Computed values

Task: estimate the r2SCAN result for Sr substituting for Y (18-fold site) in Y2Pd5Cu5 in Pmmm (1 in 4).
Answer: density of states within about 0.4 eV of the Fermi level 0.301 states/eV per atom